ordered Mg<sub>0.5</sub>Zn<sub>0.5</sub>Bi<sub>2</sub>O<sub>6</sub> [Pm], -0.8% biaxial strain in the (001) plane / GGA-PBEsol / distance from Bi to its farthest first-shell neighbor 2.165 Å / perpendicular strain ε<sub>⊥</sub> along the (001) normal 0.532 %